Simulation summary

PBEsol predicts that a (001) superlattice of perovskite BaTiO3 and BaZrO3 (1 and 1 cation planes in turn, stress-free) (remark: not checked against measurements) has an excess energy over a mechanical mixture of 0.5 perovskite BaTiO3 and 0.5 perovskite BaZrO3 of 31.2 meV per formula unit.